Calculated properties

Mn₃Ir, (0001)-cut slab, thickness ≈ 8 Å, Al substituted for the outermost Mn by PBEsol → average nearest-neighbor distance 2.458 Å, geometric thickness (center to center of the outermost atoms) 6.437 Å, substituent–host nearest-neighbor distance in the film 2.564 Å
rhombohedral Li₂ClBr (No. 166), neutral chlorine antisite on the bromine site, 28-atom host supercell, chemical potentials taken from the elemental phases by r2SCAN (remark: doubtful: it includes the strain energy of another functional's geometry) → formation energy E_f -0.44 eV
trigonal ZrTiVN₃ (No. 164), sulfur atom occupying a nitrogen lattice site (next to 6 Zr), doped with 5.56% sulfur by PBE → lattice constant a 3.108 Å, c 15.06 Å, average bond length at the dopant site (6 nearest neighbors) 2.487 Å, per-atom volume change ΔV/V_0 3.415 %
face-centered cubic zirconium(001) surface, 6.8 Å slab by LDA → E_vac − E_F 4.00 eV [lab value: Zr (P63/mmc): work function = 4.21 eV (polycrystal, thermionic)]
cubic CsRbSnI₆ (No. 216) by PBEsol → V/N 42.4 A^3/atom
tetragonal Al₆GaBP₈ (No. 119), neutral aluminum antisite on the phosphorus site (next to 1 B), simulation box of 32 atoms by PBEsol → displacement d_max of the most displaced host atom 0.262 Å
monoclinic ScAl₂In₃N₆ (No. 8) by PBEsol → formation energy per atom -0.69 eV atom⁻¹
SnZnSSe (R3m), sheet, 2 layers by MS2 (remark: doubtful) → electron affinity χ 3.98 eV
tetragonal CaTiN₂ (No. 122) by TPSS (remark: doubtful: it includes the strain energy of another functional's geometry) → formation energy per atom -1.35 eV atom⁻¹
HfZrC2 (R-3m), (11-20) surface, 4.9 Å film by PBE (remark: doubtful: it includes the strain energy of another functional's geometry) → surface energy σ 3.54 J/m^2
orthorhombic TiIrSi (No. 62) by PBEsol → density of states within about 0.4 eV of the Fermi energy 0.640 states/eV per atom
rhombohedral CdHgS₂ (No. 160) by PBEsol → lattice constant a 4.144 Å, c 20.25 Å, crystallographic density D_x 6.237 g/cc, average nearest-neighbor distance 2.529 Å, closest atom–atom distance 2.523 Å
monoclinic HfPtSSe₃ (No. 8), atomically thin sheet, 1 layer thick by PBE+D3(BJ) (remark: doubtful) → valence band maximum below the vacuum level 5.36 eV
monoclinic Si₂GeO₆ (No. 5) by HSE06@PBE → theoretical band gap E_g 6.48 eV
rock-salt NbC (Fm-3m), (110) surface, 7.9 Å film by PET-OMAD-S (machine-learned potential) → surface energy σ 3.22 J/m^2 [lab value: NbC (Fm-3m): mean surface energy = 2.35 J/m²]
orthorhombic MgZnO₂(010) surface (No. 26), 16.8 Å slab by optB88-vdW → electron affinity χ 3.22 eV
SrAu5 (P6/mmm) by PBEsol → density of states within about 0.4 eV of the Fermi energy 0.351 states/eV per atom
tetragonal Ba₂SnPbO₆(100) surface (No. 87), 5.9 Å slab by PBE0@PBE (remark: doubtful: differences from other cells or methods may come from unequal k-meshes, smearings or other settings) → theoretical band gap E_g 3.24 eV
ZrTiSn₂S₈, atomically thin sheet by PBE → electron affinity χ 6.31 eV
anti-CdI2-type dititanium oxide(10-10) surface (No. 164), 12.9 Å slab by optB86b-vdW (remark: doubtful: it includes the strain energy of another functional's geometry) → surface energy σ 2.93 J/m^2
monoclinic SnGeCSi₂ (No. 8) by r2SCAN → average distance from Ge to its 4 nearest neighbors 2.283 Å, average distance from C to its 4 nearest neighbors 2.060 Å
Sc2Pt3Si2 (Pbam), neutral Pt vacancy (4-fold site), 28-atom cell by PBE → mean outward relaxation of the nearest neighbours around the defect -0.120 Å, displacement d_max of the most displaced host atom 0.121 Å
tetragonal BaIn₄(100) surface (No. 139), 7.4 Å slab by PET-MAD-S 1.6 (machine-learned potential) → surface energy σ 0.59 J/m^2
3C-silver(111) surface, 4.7 Å slab by SevenNet-0 (machine-learned potential) → surface energy σ 0.77 J/m^2 [lab value: Ag (Fm-3m): mean surface energy = 1.14 J/m² (crystal-vapor)]
rhombohedral HgZnTe₂(11-20) surface (No. 160), 11.3 Å slab by PBE → theoretical band gap E_g 0.80 eV
tetragonal ScNi₂Si₂ (No. 139), neutral vacant scandium site, simulation box of 25 atoms by PBE → density of states within about 0.4 eV of the Fermi energy 0.673 states/eV per atom
wurtzite aluminum antimonide by PBE → lattice constant a 4.395 Å, c 7.232 Å
monoclinic As₂Sb₂SeTe₅ (No. 6) by HSE06 (remark: doubtful: the step to a band edge, which was taken from another method's bands, may not hold here) → theoretical direct gap E_g,dir 0.429 eV
SnGeSb2Se5 (Cm) by MACE-MPA-0 (machine-learned potential) → formation energy per atom -0.26 eV atom⁻¹
orthorhombic GaAl₄Sb₅(100) surface (No. 44), 8.7 Å slab by HSE06+D3(BJ) → electron affinity χ 3.95 eV
rhombohedral CdBe₄S₃Se₂ (No. 160) by r²SCAN+D4 → theoretical direct gap E_g,dir 2.579 eV
NiAs-type zirconium monotelluride(11-20) surface, 3.7 Å slab by PBE → average nearest-neighbor distance 2.934 Å, film thickness (nucleus to nucleus) 2.884 Å, closest atom–atom distance 2.934 Å